Calculated properties

SiO$_2$(101) (α-cristobalite, single SiOH: 4.9 nm⁻²), O atom (in C6H20HfN3O3Zr; bonded to H and Hf; accepting an H bond from O) of the adsorbed product of the step Hf-O-H* + Zr(NMe2)4 → Hf-O-Zr(NMe2)3* + HNMe2 (earlier: HfCl4 binds at O-H and loses Cl as HCl, then H2O replaces the grafted group's Cl with OH, releasing HCl (three times)), 0.61 nm⁻² coverage; HSE06 ΔSCF on r²SCAN+rVV10 geometries (remark: its lab check passed, but had no case like this; the product may have lower forms); O 1s XPS binding energy referred to the vacuum level of the surface before adsorption and calibrated to a single measured peak 537.92 eV; O 1s core-level shift with respect to the substrate line -0.03 eV
a-InGaZnO$_4$ at a low density of 5.53 g/cm³, Ga atom (neighbours O at 1.85, 1.87, 1.87 and 1.88 Å; nearest metal In at 2.93 Å; 3.9 Å from the defect) at an O vacancy holding two H (charge +1; as two H on metals; the missing O was bonded to 1 Ga and 2 Zn; nearest metals Zn at 1.8 Å, Ga at 2.2 Å, Zn at 2.5 Å, Zn at 3.3 Å and Ga at 3.7 Å); DFT (r2SCAN) (remark: a learned potential made the glass; the structure isn't a minimum in HSE06; this method's Ga and In couplings were 30 to 70% too small in two measured radicals; the isotropic part lacks core polarization; this form is never the stable one in HSE06); isotropic hyperfine coupling a$_{iso}$ of gallium-69 -27.1 MHz; smallest-magnitude principal value of the ⁶⁹Ga hyperfine tensor -25.8 MHz; intermediate-magnitude principal value of the ⁶⁹Ga hyperfine tensor -27.5 MHz; largest-magnitude principal component of the gallium-69 hyperfine interaction -28.1 MHz
polar orthorhombic HfO$_2$ [Pca2$_1$], Mg-on-Hf substitution (Mg$_{Hf}$), energetically preferred configuration in each charge state; hybrid DFT (HSE06) (remark: not checked against measurements); relaxation volume ΔV$_{rel}$ of the -2 charge state, Fermi energy at the valence band edge 2.5 Å³; relaxation volume at charge -2, Fermi level at the bottom of the conduction band -0.3 Å³; dΔE_f/dε for (001) in-plane biaxial strain (positive in tension), q = -2, ε$_F$ = 0 at the VBM -24 meV/%; linear coefficient of E$_f$(ε) for uniaxial stress in the [100] direction, ε > 0 in tension, charge state -2, ε$_F$ at the VBM 28 meV/%
AlH$_2$F(ads) on Mo(110); r²SCAN+rVV10//rev-vdW-DF2 (remark: the same calculation in rev-vdW-DF2 missed its lab check on binding energies; some starts fell apart, so it may be short-lived); harmonic Gibbs free energy of adsorption at 10 Pa and 200 °C -2.14 eV; harmonic Gibbs free energy of adsorption at 10 Pa and 300 °C -1.90 eV; harmonic Gibbs free energy of adsorption at 10 Pa and 400 °C -1.65 eV
(111) surface of silicon with every outermost atom terminated by a single hydrogen atom, etch step (*Si)Si(OH)3 + HCl(g) → *SiH + SiCl(OH)3(g) (HCl breaking the last Si-Si back bond), simulation box with 1.15 nm² in-plane area; r²SCAN+rVV10 (remark: its k-points omit Γ, so the gap may be too wide); E$_{HOMO}$ (slab, before reaction, vs. vacuum) -5.01 eV; E$_{LUMO}$ − E$_{vac}$ of the slab before reaction -3.58 eV; highest occupied energy level of the slab relative to vacuum after the reaction step and removal of any gaseous product -5.05 eV
β-Si$_3$N$_4$, O-on-N substitution adjacent to a vacant N site (O$_{N}$–Va$_{N}$), charge +1, spin 1/2, on the N site with 3 Si at a mean 1.73 Å and the N site with 3 Si at a mean 1.74 Å, about Cs symmetry, nucleus: Si with 3 N at 1.72 to 1.75 Å, 2.71 Å from the atom with the most spin; r²SCAN on HSE06 geometries (remark: this charge is never the stable one; the isotropic part lacks core polarization); ²⁹Si isotropic hf coupling (A$_{xx}$ + A$_{yy}$ + A$_{zz}$)/3 -252 MHz; ²⁹Si dipolar hyperfine coupling T (A∥ = a$_{iso}$ + 2T) -18.5 MHz